Simulation summary

With r2SCAN+rVV10, we obtain for the band of the bend of OH bonded to Si (mixed with the Si-O stretch of OH bonded to Si; motion of the slab's own bonds; the lower in wavenumber of 2 such; one mode per cell) at the reacting site before the step O-H* + SiMe3Cl → O-SiMe2Cl* + CH4 on amorphous SiO2 with 4.1 OH per nm² (1.5 nm² cell) (remark: such values missed their lab check in r2SCAN+rVV10; one small patch, and a learned potential made the glass; less sure, as it couples to atoms that were held) a harmonic wavenumber of 830 cm-1.

Calculations on a vacant oxygen site next to a substitutional carbon impurity at the oxygen site in o-HfO₂ (Pca2₁) (charge -1, spin 1/2, on the O site with 3 Hf at a mean 2.10 Å and the O site with 4 Hf at a mean 2.18 Å, about C1 symmetry, nucleus: Hf with 6 O at 2.09 to 2.21 Å, with the most spin) with DD-PBE0 on HSE06 geometries (remark: hardly checked against measurements for such a metal; this charge is never the stable one; the electron may be partly the host's own; the orbital term is left out, and may be large; the isotropic part lacks core polarization) yield an isotropic ¹⁷⁷Hf hyperfine coupling a of 296 MHz and an axial ¹⁷⁷Hf hyperfine coupling b (A∥ = a + 2b) of 16.4 MHz.

Calculations on an In atom (bonded to 5 O at 2.05 to 2.16 Å) in InGaZnO₄ in a low-density amorphous state at 5.53 g/cm³ (defect-free, melt-quenched sample 6) with DFT (r2SCAN) (remark: such values missed their lab check, which had only other elements; a learned potential made the glass; the sign means little, as η is near 1) yield a quadrupole coupling C_Q of ¹¹⁵In of 120 MHz and a field-gradient asymmetry η of 0.91.

Calculations on the reaction RuCp2 → Ru(C5H5)* + C5H5* (RuCp2 = bis(cyclopentadienyl)ruthenium) on Ru(0001) with O adatoms occupying 25% of the hcp hollow sites in a (2×2) array (supercell area 1.01 nm², p_gas = 10 Pa) with transition-state theory on rev-vdW-DF2//r2SCAN+rVV10 (remark: this method missed its lab check on sticking probabilities; the saddle covers only part of the step; with estimated vibrations) yield a log10 of the rate constant of the reaction from the adsorbed state in s⁻¹ (250 °C) of 5.1.

With r2SCAN with spin–orbit coupling + Boltzmann transport with a constant mean free path, we obtain for RhScSi (Pnma) (r2SCAN-optimized geometry with lattice parameters b < a < c) (remark: the same calculation in r2SCAN missed its lab check; the mean Hall coefficient's sign depends on the scattering that is assumed) an ordinary weak-field Hall coefficient at 295 K (negative if electron-like) (field along a) of 2.53 ×10⁻¹⁰ m³/C, an ordinary weak-field Hall coefficient at 295 K (negative if electron-like) (field along b) of 1.89 ×10⁻¹⁰ m³/C, an ordinary weak-field Hall coefficient at 295 K (negative if electron-like) (field along c) of -6.32 ×10⁻¹⁰ m³/C and an ordinary weak-field Hall coefficient at 295 K (negative if electron-like) (averaged over directions) of -0.634 ×10⁻¹⁰ m³/C.

With RPBE//r2SCAN+rVV10, we obtain for the etch step H2O2(g) → H2O (near the surface, with no covalent bond to it) + O (on its neighbour Si and a further Si), with the surface's Si-Si parted (the first reaction of H2O2 near the Si-Si back bond of (*Si)2(*SiH)SiH) on (2×1) Si(100) with H on every dimer atom, one each (surface unit cell of 1.18 nm²) (remark: r2SCAN+rVV10 missed its lab check on barriers; another bond may react more easily) an activation barrier (from the adsorbed state) of 0.81 eV, a transition-state energy (relative to the separated reactants) of 0.95 eV, a reverse barrier of 4.93 eV and an overall barrier (largest rise from any state to a later one) of 0.95 eV.

Calculations on an interstitial carbon atom in α-Al₂O₃ (charge +3, spin 1/2, about C1 symmetry, nucleus: C with 3 O at 1.36 to 1.38 Å and 1 Al at 2.24 Å, part of the defect and with the most spin) with hybrid DFT (HSE06) (remark: a lower, rearranged state exists) yield an isotropic ¹³C hyperfine coupling a of 597 MHz, an axial ¹³C hyperfine coupling b (A∥ = a + 2b) of 73.1 MHz, a net spin on the atom (in its Voronoi cell) of 0.650 electrons, a net s spin on the atom (in its PAW sphere) of 0.088 electrons and a net p spin on the atom (in its PAW sphere) of 0.366 electrons.

With r2SCAN+rVV10, we obtain for the reaction OMe* + H* → MeOH (ligand's removal by adsorbed hydrogen; following MeOH → OMe* + H*) on clean (110) surface of Mo (surface cell area 1.12 nm²) a Bader charge of the reacting O atom at the transition state of -1.17 e and a Bader charge of the reacting H atom at the transition state of 0.21 e.

Calculations on a substitutional iron impurity at the hafnium site in ordered Hf₀.₅Zr₀.₅O₂ (Pc) (polar orthorhombic phase, Hf and Zr in alternate (001) planes, charge +2, spin 2, about C1 symmetry, nucleus: Hf with 7 O at 2.10 to 2.23 Å, 3.7 Å from the atom with the most spin) with r2SCAN on HSE06 geometries (remark: hardly checked against measurements for such a metal; a lower, rearranged state exists; the ground state is unsure; the isotropic part lacks core polarization) yield an isotropic ¹⁷⁷Hf hyperfine coupling a of -3.23 MHz and an axial ¹⁷⁷Hf hyperfine coupling b (A∥ = a + 2b) of -0.07 MHz.

Calculations on a Ta atom (bonded to 5 Cl, and to Co and 3 Si of the surface) of intact adsorbed TaCl5 on Si-terminated bare CoSi₂(111) surface (outermost trilayer Si-Co-Si) (coverage 0.91 × 10¹⁴ cm⁻²) with r2SCAN ΔSCF on r2SCAN+rVV10 geometries (remark: not checked against measurements; at best metastable, as a reacted form is lower; less sure for a transition metal in a compound) yield a core-level Ta 4f7/2 binding-energy shift (relative to Ta bonded to 5 Cl in gaseous TaCl5, after adding the adsorbate-free surface's work function) of -3.77 eV, an initial-state part of the Ta 4f7/2 shift (relative to Ta bonded to 5 Cl in gaseous TaCl5, after adding the adsorbate-free surface's work function) of -0.61 eV and a final-state (screening) part of the Ta 4f7/2 shift (relative to Ta bonded to 5 Cl in gaseous TaCl5, after adding the adsorbate-free surface's work function) of -3.16 eV.

Calculations on one N atom replacing one O atom in amorphous Ga-Zn oxide (Ga:Zn atomic ratio 1:2) (O site originally coordinated by Ga (1.87 Å) and three Zn (1.99, 2.20 and 2.21 Å)) with DFT (r2SCAN) (remark: a learned potential made the glass; not checked against measurements, and a related check on crystals missed; one site in one model) yield a transition level above valence band (+1/-1) of 0.11 eV.

Calculations on single Na atom on freestanding pristine monolayer 1T-SnS₂ with HSE06+rVV10 on r2SCAN+rVV10 geometries (remark: the same calculation in r2SCAN+rVV10 missed its lab check) yield a binding energy (at its deepest site, against the free atom, positive if bound) of 2.20 eV and an energy relative to the free atom (at the transition state for passing through) of 1.81 eV.

Calculations on hydrolytic cleavage of the silicon–germanium bond of the SiGe model compound Si(GeH₃)(OH)₂-GeH₃ by H2O in an aqueous medium (+3 explicit H2O, pure H2O, associative) with DLPNO-CCSD(T)/CBS//B3LYP-D4 plus ωB97M-V/SMD solvation (remark: this method missed its lab check; ωB97M-V's barriers for Ge and SiGe are far above those from measured etch rates) yield a Gibbs energy barrier at 25 °C (largest rise from the reactants or any minimum reached first) of 87.6 kJ/mol and a log10 of the Eyring rate per bond in s⁻¹ (25 °C, in pure water) of -2.6.